DFT results

crystal	space group	system	functional	remark	result
iron oxyfluoride (FeOF)	P2/m	-	r2SCAN+U	-	shear modulus G 68 GPa; E 177 GPa
intermetallic FeCoSn₄	I422	-	r2SCAN	-	volumetric mass density 8.57 g cm⁻³; energy relative to competing phases 216 meV atom⁻¹; energy of cohesion 3.56 eV atom⁻¹; D(E_F) 0.43 per eV per atom
NiPdBe	P4/nmm	-	r2SCAN+rVV10	the magnetic order is undecided	magnetization M 0.06 Bohr magnetons per atom
magnesium molybdenum sulfide MgMo₃S₄	P1	-	r2SCAN	-	magnetization M 0.00 Bohr magnetons per atom
CuTaHfGeSi₂S	P4/nmm	-	r2SCAN	-	compression modulus 157 GPa
Mg2InTaO6	R3	-	r2SCAN	-	compression modulus 169 GPa
rubidium chromium selenide Rb₂CrSe₃	C2/m	(111̄) surface, slab: large	the study of adsorption in HSE06 (starting from r2SCAN+rVV10's structures)	-	H adsorption energy (HSE06) -0.15 eV
Si₃₉BC₃₉As	P1	-	r2SCAN	-	compression modulus 224 GPa